Calculated properties

compound	space group	method	remark	energy of mixing from Ge2N2O and Si2N2O in the Cmc21 structure [meV/atom]
SiGeN2O	Cc	HSE03	doubtful: it includes the strain energy of another functional's geometry	1.211
SiGe3N4O2	P1	SCAN	doubtful: it includes the strain energy of another functional's geometry	1.501
Si3GeN4O2	P1	HSE03	doubtful: it includes the strain energy of another functional's geometry	2.400